Calculated properties

Calculations on Nd2O6S (C2/c) with the free ion's multiplets yield a theoretical free-ion effective moment per f ion at 300 K of 3.7 Bohr magnetons. Calculations on the (001) surface of Li3NiIr5Zn (P1) with r2SCAN yield a γ_surf of 1.77 J m-2. With r2SCAN, we obtain for FeSe4Zn3 (Pmm2) a ΔEf of -0.70 eV per atom. Calculations on C2WY (Pnma) with r2SCAN, for the best-conducting or the mean polarisation (remark: above a zero of ε1 at 1.23 eV that is too damped to count) yield an energy ħω_pl of the lowest plasma resonance (highest-conductivity or mean polarisation) of 18.72 eV. With r2SCAN, we obtain for the (331) surface of Fe2VAl (Fm-3m) (no spin) a γ_surf of 3.64 J m-2. Calculations on ReTe2 (P-1) with HSE06 yield a calculated minimum direct energy gap of 1.14 eV. With r2SCAN, we obtain for the MoTe4W(010) surface (Cm) (remark: perhaps lowered by a distortion) a γ_surf of 0.73 J m-2. With r2SCAN+rVV10, we obtain for AlCa2GeO6 (P21/c) a formation energy ΔEcp relative to the most competing phases of 103 meV/atom and an electronic DOS g(EF) of 0.36 per eV per atom.